First-principles data

crystal & case & method & remark & H-Ge distance at the transition state (a bond that the reaction forms) [Å] & Ge-H distance at the transition state (a bond that the reaction breaks) [Å] & lower bound on the transition state's imaginary frequency [cm-1] \\
\hline
otherwise clean 1 ML Ge/Si(001)-(2×1) & reaction GeH2* → GeH* + H* (decomposition of an adsorbed fragment; the group's H moves to a surface Ge atom that is bonded to its site) bridging neighbouring atoms of two dimers in one row (Ge and Ge), surface cell area 2.36 nm² & r2SCAN+rVV10 & the reference surface relaxed to a lower form & 1.76 & 1.92 & 668 \\
otherwise clean Ge(001)-2×1 & reaction GeH2* → GeH* + H* (decomposition of an adsorbed fragment; the group's H moves to a surface Ge atom that is two bonds from its site) bridging the two atoms of one dimer (Ge and Ge), 2.56 nm² cell & r2SCAN+rVV10 & - & 1.76 & 2.01 & 755 \\